GGA-PBEsol predicts that GeSc2SeTe3 (Imm2, No. 44) (+0.75% uniaxial strain along [001]) has a volume of 26.7 Å³ per atom.
SevenNet-l3i5+D3(BJ) (machine-learned potential) gives InGaPAs (Pmm2, No. 25) (+1.2% uniaxial strain along [010]) a volume of 24.2 Å³ per atom.